First-principles data

With DFT-PBEsol, we obtain for the neutral v_Ga defect (site 4 of 4) in Ga3As2Sb [#146] (24-site supercell, all Δμ = 0 relative to the elemental phases) (remark: doubtful) a defect formation enthalpy ΔH_f of 2.71 eV. With r2SCAN+rVV10, we obtain for the neutral N_i defect in Pd3Ag [#65] (supercell size: 32 atoms) an average DOS within approximately ±0.4 eV of the Fermi level of 0.884 states/eV per atom.